Calculated properties

* (101)-oriented α-cristobalite SiO₂ capped with 4.9 NH₂ per nm² of surface, reaction N-H* + Hf(MeCp)2Me(OMe) → N-Hf(MeCp)2Me* + MeOH (Hf(MeCp)2Me(OMe) = methoxo(methyl)bis(methylcyclopentadienyl)hafnium), supercell area of 1.63 nm²: rev-vdW-DF2//r2SCAN+rVV10 (remark: not checked against measurements; the slab has a lower form; the surface is metastable, as it has a lower form) energy of the separated products relative to the separated reactants 0.32 eV
* pristine W(110), reaction C4H10N* + H2O → BuNH2 + OH* at a full inhibitor layer of butylamine (bound by BuNH2 → C4H10N* + ½ H2; 6.1 per nm²), supercell area of 1.48 nm²: r2SCAN+rVV10 (remark: this method missed its lab check on layers' densities and losses) energy barrier with respect to the adsorbed state 0.59 eV, ΔE‡ relative to the separated reactants 0.48 eV, energy of the separated products relative to the separated reactants 0.20 eV
* clean TiN(100) surface, reaction [C4H9S]* + RuCpEt(CO)2 → [C4H9S]Ru(C5H5)Et(CO)* + CO (RuCpEt(CO)2 = dicarbonyl(cyclopentadienyl)(ethyl)ruthenium) at a full inhibitor layer of butanethiol (bound by BuSH → C4H9S* + ½ H2; 5.6 per nm²), less one molecule per cell,, supercell area 1.78 nm², p_gas = 10 Pa: transition-state theory on rev-vdW-DF2//r2SCAN+rVV10 (remark: not checked against measurements; a higher saddle may lie on the way; from a constrained structure, not a true saddle; its electronic state is in doubt; other bonds change too; the reference layer relaxed to a lower form; with estimated vibrations) log10 of the backward rate constant (s⁻¹) at 250 °C 3.2
* pristine Ru(0001), tricarbonyl(trimethylenemethane)ruthenium adsorbed on a full inhibitor layer of butyl(dimethylamino)dimethylsilane (bound by SiMe2(nBu)(NMe2) → SiC8H20N* + ½ H2; 1.9 per nm²), supercell area of 1.57 nm²: rev-vdW-DF2//r2SCAN+rVV10 (remark: not checked against measurements; it binds more strongly between the inhibitors) molecular adsorption energy (negative if bound) -0.20 eV
* β-Si3N4(0001) with 6.0 OH and 6.0 NH per nm², carrying the product of O-H* + Ru(acac)2(CO)2 → O-Ru(acac)(CO)2* + Hacac, reaction Ru(acac)(CO)2* + H2 → RuH(CO)2* + Hacac, supercell area of 1.50 nm²: r2SCAN+rVV10 (remark: not checked against measurements; the precursor's own reaction is doubtful; the slab has a lower form) energy barrier with respect to the adsorbed state 0.81 eV, ΔE‡ relative to the separated reactants 0.42 eV, reaction energy to the adsorbed products, relative to the separated reactants -0.56 eV, energy of the separated products relative to the separated reactants 0.76 eV, product desorption energy 1.32 eV
* amorphous Al2O3 with 7.2 F per nm², reaction Ru(dmbd)(CO)3 → Ru(dmbd)(CO)2* + CO (Ru(dmbd)(CO)3 = tricarbonyl(2,3-dimethylbutadiene)ruthenium), 1.11 nm² cell, gas at 10 Pa: transition-state theory on optB88-vdW//r2SCAN+rVV10 (remark: r2SCAN+rVV10 missed its lab check on sticking probabilities; one patch of a glass that a learned potential made; the slab has a lower form) Arrhenius activation energy at 250 °C, relative to the adsorbed state 1.46 eV, lg(k/s⁻¹) for the reaction starting from the adsorbed state, 250 °C -0.4, log10 of the backward rate constant (s⁻¹) at 250 °C 10.7, log10 of the reactive sticking probability at 250 °C -7.1
* pristine Cu(111), reaction HfCl4 → HfCl3* + Cl* at a full inhibitor layer of octylphosphonic acid (bound by OctPO3H2 → PC8H18O3* + ½ H2; 5.4 per nm²), less one molecule per cell,, supercell area 1.48 nm², p_gas = 10 Pa: transition-state theory on optB88-vdW//r2SCAN+rVV10 (remark: not checked against measurements; from a constrained structure, not a true saddle; the inhibitors move aside, over an unknown barrier; the reference layer relaxed to a lower form; the top may be a constrained point on the way into the layer; with estimated vibrations) common logarithm of the net per-site reaction rate in s⁻¹ at 150 °C, competition from other reactions ignored -15.1, common logarithm of the net per-site reaction rate in s⁻¹ at 250 °C, competition from other reactions ignored -12.2, common logarithm of the net per-site reaction rate in s⁻¹ at 350 °C, competition from other reactions ignored -10.1
* bare Mo(110), reaction [C4H9S]* + InCp → C5H5* + [C4H9S]In (InCp = (cyclopentadienyl)indium) at a full inhibitor layer of butanethiol (bound by BuSH → C4H9S* + ½ H2; 5.9 per nm²), less one molecule per cell,, 1.54 nm² cell: optB88-vdW//r2SCAN+rVV10 (remark: not checked against measurements; from a constrained structure, not a true saddle) ΔE‡ relative to the separated reactants 0.26 eV, energy barrier with respect to the adsorbed state 0.73 eV
* a-HfO₂ slab with 6.7 surface OH per nm², reaction O-H* + HfCp(OMe)3 → O-Hf(C5H5)(OMe)2* + MeOH (HfCp(OMe)3 = (cyclopentadienyl)trimethoxohafnium) at a full inhibitor layer of aniline (bound by aniline + OH* → C6H6N* + H2O; 4.2 per nm²), supercell area of 1.19 nm²: r2SCAN+rVV10 (remark: a surface atom is drawn up, over an unknown barrier; an unconfirmed saddle; one patch of a glass that a learned potential made) d_short(H-O) of the reacting pairs at the TS 1.16 Å, longer of the two reacting H-O distances at the TS 1.27 Å, d_short(Hf-O) of the reacting pairs at the TS 2.10 Å, longer of the two reacting Hf-O distances at the TS 2.43 Å
* wz-CoO(0001) with 5.7 bridging OH nm⁻², as a model of the native oxide on cobalt, reaction Ru(acac)2(CO)2 → RuC12H14O6* (in which the surface's O-H bond parts; Ru(acac)2(CO)2 = bis(acetylacetonato)dicarbonylruthenium), supercell area of 1.40 nm²: r2SCAN+rVV10 dTS(C–O) of the bond formed in the reaction 2.02 Å, O–H separation at the saddle point for the bond that breaks 0.98 Å, lower bound on the saddle-point imaginary frequency 133 cm-1, zero-point correction to the activation energy measured from the separated reactants -0.01 eV
* Si(100)-(2×1), with one H on each dimer atom, reaction Si-H* + SnCl4 → Si-SnCl3* + HCl, 1.18 nm² cell: HSE06-D3(BJ)//r2SCAN+rVV10 (remark: not checked against measurements) reaction energy to the adsorbed products, relative to the separated reactants -0.89 eV, product desorption energy 0.27 eV
* rutile SnO₂(110) bearing 4.7 on-top (terminal) OH and 4.7 bridging OH per square nanometre, reaction O-[C3H9Si]* + MoO2Cl2 → O-MoOCl2(O[C3H9Si])* at a full inhibitor layer of (dimethylamino)trimethylsilane (bound by SiMe3(NMe2) + H* → SiC3H9* + C2H7N; 2.3 per nm²), less one molecule per cell,, supercell area 1.29 nm², p_gas = 10 Pa: transition-state theory on r2SCAN+rVV10 (remark: not checked against measurements; a structure isn't fully relaxed; from a constrained structure, not a true saddle; sensitive to the slab's thickness; the product can fall back, so it assumes a further step that takes 1 s; with estimated vibrations) common logarithm of the net per-site reaction rate in s⁻¹ at 250 °C, competition from other reactions ignored -8.9, common logarithm of the net per-site reaction rate in s⁻¹ at 400 °C, competition from other reactions ignored -7.3, common logarithm of the net per-site reaction rate in s⁻¹ at 550 °C, competition from other reactions ignored -8.1